| Crystal | Space group | Case | Method | Remark | Substitution energy [eV] |
|---|---|---|---|---|---|
| CuPt-ordered InGaP2 | R3m | Si substituting for P (next to 3 Ga and 1 In), under +1.5% of biaxial strain in the (0001) plane ({111} on the underlying cubic axes), 1 in 14 | GGA-PBEsol | doubtful: it includes the strain energy of another functional's geometry | 1.56 |